Q: What does r2SCAN+D3(BJ) give for triclinic ordered Cd0.5Hg0.5VO3 (space group P1)?
A: The elastic-constant Debye temperature T_D is 226.3 K.

Q: What does PBEsol give for Ti2Pt (space group I4/mmm)?
A: The elastic-constant Debye temperature T_D is 368.6 K.

Q: What does PBEsol give for ZrSi2O6 (space group C2/c)?
A: The elastic-constant Debye temperature T_D is 550.7 K.

Q: What does PBEsol give for monoclinic FeTi2Si2 (space group C2/m)?
A: The elastic-constant Debye temperature T_D is 609.0 K.

Q: What does PET-MAD-S 1.6 (machine-learned potential) give for monoclinic ZrMoHfTaC2N2 (space group C2/m)?
A: The elastic-constant Debye temperature T_D is 517.5 K.

Task: estimate the PBEsol result for rhombohedral Sc2BiS (space group R-3m).
Answer: elastic-constant Debye temperature T_D 294.8 K

Q: What does PBEsol give for orthorhombic Zr2Ni2In (space group Cmmm)?
A: The elastic-constant Debye temperature T_D is 338.7 K.

Q: What does PET-OMAD-S (machine-learned potential) give for hexagonal Sc2CuAg3Al6 (space group P-6m2)?
A: The elastic-constant Debye temperature T_D is 417.4 K.

Task: estimate the PET-OMat-S (machine-learned potential) result for orthorhombic CoRu3Cu3 (space group Imm2).
Answer: elastic-constant Debye temperature T_D 394.5 K

Task: estimate the r2SCAN result for Ti3Mo2C5 (space group C2/m).
Answer: elastic-constant Debye temperature T_D 871.7 K

Task: estimate the PET-MAD-S 1.6 (machine-learned potential) result for InPd4Bi3 (space group Imm2).
Answer: elastic-constant Debye temperature T_D 161.5 K

Q: What does PBEsol give for orthorhombic Ti5NbAl6 (space group Immm)?
A: The elastic-constant Debye temperature T_D is 538.0 K.